Computed values

[rev-vdW-DF2] Langmuir–Hinshelwood step MoO₂I₂* + Si* → MoO₂I* + SiI* on the (321) surface of Mo precovered with 5.4 Si per nm², slab area 1.11 × 10⁻¹⁴ cm² per cell: breaking Mo-I bond distance at the TS = 3.41 Å, I···Si distance in the TS geometry (bond making) = 2.66 Å, ν‡ (magnitude of the imaginary frequency, fixed slab) = 40 1/cm, q_Bader(ads) at the TS = -1.91 e, ZPVE correction to the forward barrier height = -0.01 eV